Calculated properties

According to DFT (PBEsol), Rh2FeTa in P4/mmm, tetragonal has a lowest optical phonon at the zone centre (negative if imaginary) of 139.6 cm⁻¹.
At the PBEsol+D3(BJ) level, NaBC in P-6m2, hexagonal shows an elastic constant C13 of 5.09 GPa, an elastic constant C33 of 233.7 GPa, an elastic constant C44 of 53.20 GPa, a Poisson's ratio (Hill average) of 0.183, a longitudinal speed of sound in a polycrystal of 10.53 km/s and a transverse speed of sound in a polycrystal of 6.558 km/s.
At the PBEsol+DMFT level, AlCo2Si in Immm, orthorhombic shows a calculated band gap of 0.00 eV.
At the PET-OMat-S (machine-learned potential) level, PdRuLa2 in Amm2, orthorhombic shows a lowest optical phonon at the zone centre (negative if imaginary) of 73.89 cm⁻¹.